DFT results

With DFT (PBE), we obtain for BaMnCuSb2 (I-4m2) a maximum atomic magnetic moment μ_max of 3.68 μB, a saturation magnetisation μ_0M_s of 0.36 T, a Fermi-level spin polarization magnitude of 78 % and a FM stabilisation energy against the most favourable competing order of 53 meV per magnetic atom.